Simulation summary

At the HSE06 level, BeGeAs2 (Pmc21, orthorhombic) shows a calculated direct band gap of 1.13 eV and a calculated SOC-corrected band gap of 0.56 eV.
According to HSE06, CsSnON (Pbca) has a calculated direct band gap of 2.31 eV.
At the HSE06 level, ZrTiRu4Ge2 (P4/mmm) shows a calculated direct band gap of 0.78 eV, a mass density of 9.99 g/cm3 and a signed distance to the hull of all other phases (positive above) of 9 meV atom⁻¹.
At the HSE06 level, Ge4SiO4Se6 (I-4, tetragonal) shows a calculated direct band gap of 3.33 eV.
At the HSE06 level, TiLi2S3 (Fddd, orthorhombic) shows a calculated direct band gap of 1.63 eV.
At the HSE06 level, SiC (silicon carbide) (P42/mnm, tetragonal) shows a calculated direct band gap of 3.83 eV, a mass density of 3.11 g/cm3 and a signed distance to the hull of all other phases (positive above) of 88 meV atom⁻¹. Experiment gives SiC (2H, P63mc) a density of 3.214 g/cm³. Experiment gives SiC (3C, F-43m) a smallest direct gap of 6.0 eV (298 K).
At the HSE06 level, InCsO2 (I-42d, tetragonal) shows a calculated direct band gap of 3.41 eV.
At the r2SCANh level, NiVO3 (P-1) shows a calculated direct band gap of 1.92 eV, a mass density of 5.41 g/cm3 and a signed distance to the hull of all other phases (positive above) of 7 meV atom⁻¹.
According to HSE06, Sc3ZnMgSbS8 (Pmm2, orthorhombic) has a calculated direct band gap of 1.96 eV, a mass density of 3.27 g/cm3 and a signed distance to the hull of all other phases (positive above) of 37 meV atom⁻¹.
At the HSE06 level, Be3CdSe4 (Pmn21, orthorhombic) shows a calculated direct band gap of 3.56 eV, a calculated SOC-corrected band gap of 3.47 eV, a mass density of 4.84 g/cm3 and a signed distance to the hull of all other phases (positive above) of 47 meV atom⁻¹.
According to HSE06, Ca4MgS5 (I4/m) has a calculated direct band gap of 4.09 eV.
At the HSE06 level, Al2Mg3Si3O12 (Ia-3d, cubic) shows a calculated direct band gap of 7.11 eV. In the lab, it shows a band gap of 8.7 eV (pyrope, 300 K, normal-incidence specular reflectance).